1. molybdenum monophosphide (P6_3/mmc): MACE-MPA-0 (machine-learned potential) formation energy -0.66 eV atom⁻¹